DFT results

| compound | space group | case | method | result |
|---|---|---|---|---|
| HgAl2Te4 | I-4 | - | HSE06 with spin-orbit coupling where it matters, at 300 K | hole density-of-states effective mass (HSE06) 0.48 m0 |
| YInS3 | P21/m | - | HSE06 | calculated lowest direct bandgap 3.04 eV |
| LiFe2F6 | P42nm | - | Boltzmann equation in r2SCAN+U | κC/(κP + κC) at T = 300 K (r2SCAN+U phonon BTE) 16.18 %; mean phonon Γ/ω (r2SCAN+U, 300 K) 3.8 % |
| Sr2CaSbO6 | P2_1/c | element: O | r²SCAN | avg. screening shift (O 1s) 0.30 eV |
| Hf3GeN | Cmcm | - | r²SCAN | net magnetic moment μ 0.0 μB/atom |
| Li2SnSe3 | Cc | - | r2SCAN+rVV10 | calculated lowest direct bandgap 1.85 eV |
| Mg2SeS | P-4m2 | - | r2SCAN+rVV10 | K0 56 GPa |
| NaMgBO3 | C2/c | - | perturbation theory (r2SCAN) | electronic dielectric constant supplied to AMSET 2.6 |